HSE06 on r2SCAN+rVV10 geometries gives wurtzite Ga<sub>0.75</sub>Sc<sub>0.25</sub>N containing 4.17 at.% indium relative to total cations (σ = 0, Ga<sub>34</sub>Sc<sub>12</sub>In<sub>2</sub>N<sub>48</sub> SQS (one configuration), lowest path found for P reversal of 48 f.u., no constraint on the path) (remark: not checked against measurements) an energy barrier for polarization reversal of 84.4 meV per formula unit.
PBEsol ΔSCF on HSE06 geometries predicts that a Zr atom (bonded to 5 O at 1.98 to 2.16 Å; 0.9 Å into the amorphous ZrO2 from the interface) in a stack of amorphous ZrO<sub>2</sub> film on amorphous SiO<sub>2</sub> (remark: atoms' shifts narrowly missed their lab check; one small model of the interface) has a Zr 3d BE shift (reference: mean peak position inside the amorphous ZrO<sub>2</sub> film) of 0.21 eV, a Zr 3d binding-energy shift in the initial-state approximation, referenced to the mean line inside the amorphous ZrO<sub>2</sub> layer of 0.00 eV and a final-state contribution to the Zr 3d core-level shift relative to the mean line inside the amorphous ZrO<sub>2</sub> of 0.21 eV.
PBEsol ΔSCF on r2SCAN+rVV10 geometries gives an F atom (bonded to Mo; one of 4 alike) of intact adsorbed MoF6 on bare non-crystalline InGaZnO<sub>4</sub> (coverage = 0.86/nm2) (remark: not checked against measurements; one small patch, and a learned potential made the glass; partly dissociated, with a bond stretched by over 18%; a bond of the surface opens; less sure, as electrons probably drifted into a level that the hole pulls down) a F 1s core-level shift with respect to Mo-bound F in gaseous MoF<sub>6</sub> of -2.13 eV.
r2SCAN+rVV10 predicts that a single Mo adatom on the W_0.75Au_0.25 top layer of W(110) (remark: the added element's arrangement is assumed) has an energy change for site exchange with a surface atom of -1.635 eV.
BEEF-vdW on rescaled rev-vdW-DF2 geometries predicts that outward migration of hydrogen at Ir(100) (1.7 H/nm², most stable site at 2.15–4.3 Å depth → most stable site at depth ≤ 2.15 Å) (remark: the real surface reconstructs, unlike this one) has an overall energy barrier without zero-point correction of 0.40 eV.
PBEsol + defect scattering theory gives a substitutional titanium impurity at the platinum site in PtSi (platinum silicide) (Pnma) (remark: not checked against measurements; the crystal distorts easily, so it may depend on the cell) a Tr(Δρ<sub>0</sub>)/(3c) (c → 0) of 56.8 μΩ cm per at.%, a dilute-limit defect resistivity per at.% for current along a of 55.2 μΩ cm per at.%, a specific residual resistivity along the b axis (dilute limit) of 53.6 μΩ cm per at.% and a dilute-limit defect resistivity per at.% for current along c of 61.6 μΩ cm per at.%.
DFT (r2SCAN) gives Y,Gd-codoped polar orthorhombic (Pca2_1) HfO<sub>2</sub> with Y on 3.12% and Gd on 3.12% of the cation sites and compensating vacancies on 1.56% of the O sites (stress-free cell, one SQS of composition Hf<sub>30</sub>YGdO<sub>63</sub>, uniform +P to -P reversal, polar ↔ spacer layers) (remark: not checked against measurements; another path to the same state is lower) an energy barrier for polarization reversal of 68.0 meV per formula unit.
r2SCAN with HSE06 band edges gives silicon at an interstitial site in cubic boron phosphide (remark: a lower state may be missing; an unsure finite-size correction) a (2+/0) level relative to the valence band maximum of 0.85 eV and a (2+/0) level's depth below the conduction band minimum of 1.11 eV.